| Formula | Symmetry | System | Method | Remark | Result |
|---|---|---|---|---|---|
| Zr2NbRu3Si3 | No. 38 | - | LDA | - | average DOS within approximately ±0.2 eV of the Fermi level 0.594 states/eV per atom |
| SrZrTe6 | - | 2D sheet | PBE | - | average DOS within approximately ±0.2 eV of the Fermi level 0.380 states/eV per atom |
| Ge | Ia-3 | +1.5% biaxial strain in the (110) plane | PBEsol | - | average DOS within approximately ±0.2 eV of the Fermi level 0.203 states/eV per atom; E(ε) − E(0) 3.804 meV/atom; direction-averaged in-plane stress σip (positive for tension) 1.915 GPa |
| HfMoSi2C4 | No. 156 | (0001)-plane biaxial strain: -3%, cell clamped out of plane | r2SCAN | doubtful | average DOS within approximately ±0.2 eV of the Fermi level 0.237 states/eV per atom |
| TiAl2 | No. 65 | +2% [010] uniaxial strain, lateral dimensions fixed | PBEsol | - | average DOS within approximately ±0.2 eV of the Fermi level 0.459 states/eV per atom |
| Ta2PdS6 | - | 2D sheet, both in-plane lattice constants changed by +1.5% | PBE | - | average DOS within approximately ±0.2 eV of the Fermi level 0.090 states/eV per atom; E(ε) − E(0) 5.182 meV/atom; mean in-plane stress (σxx + σyy)/2 (negative in compression) 1.703 N/m |
| ordered NbAs0.5P0.5 | No. 44 | under biaxial strain of +2% in the (100) plane | r2SCAN | - | average DOS within approximately ±0.2 eV of the Fermi level 0.162 states/eV per atom |
| ZrVTe8 | No. 89 | +1% axial strain in the [110] direction | PBEsol | - | average DOS within approximately ±0.2 eV of the Fermi level 0.391 states/eV per atom; spin polarization P close to the Fermi level 17.62 %; largest local spin magnetic moment μ_spin 0.609 μB; E(ε) − E(0) 0.721 meV/atom; σ_uniaxial (tensile > 0) 0.700 GPa |
| Mn2STe | P-6m2 | +1.2% shear strain between [11-20] and [0001] | PBE | doubtful | average DOS within approximately ±0.2 eV of the Fermi level 0.138 states/eV per atom |
| Fe2CoPt | No. 47 | - | PBEsol | - | average DOS within approximately ±0.2 eV of the Fermi level 1.081 states/eV per atom; average Fermi velocity 2.928 10⁵ m/s; spin polarization P close to the Fermi level -52.61 %; largest local spin magnetic moment μ_spin 2.646 μB |
| GaSb3Te6 | Cm | - | LDA | doubtful | average DOS within approximately ±0.2 eV of the Fermi level 0.123 states/eV per atom |
| MoN | No. 139 | - | LDA | - | average DOS within approximately ±0.2 eV of the Fermi level 0.444 states/eV per atom; average Fermi velocity 5.005 10⁵ m/s; energy per atom referenced to the NiAs-type structure 356.9 meV/atom |
| ZrSSe | No. 164 | - | PBE | doubtful | average DOS within approximately ±0.2 eV of the Fermi level 0.216 states/eV per atom |
| TiMoRe2 | Fm-3m | -3% biaxial strain in the (110) plane, other dimensions held | SCAN | - | average DOS within approximately ±0.2 eV of the Fermi level 0.300 states/eV per atom; average Fermi velocity 4.486 10⁵ m/s; E(ε) − E(0) 66.69 meV/atom; direction-averaged in-plane stress σip (positive for tension) -25.20 GPa |
| rock-salt TiC | - | - | LDA | - | average DOS within approximately ±0.2 eV of the Fermi level 0.148 states/eV per atom |
| AgVTe2 | No. 166 | - | LDA | not the ground state | average DOS within approximately ±0.2 eV of the Fermi level 0.915 states/eV per atom; average Fermi velocity 1.684 10⁵ m/s; spin polarization P close to the Fermi level 90.61 %; largest local spin magnetic moment μ_spin 2.465 μB |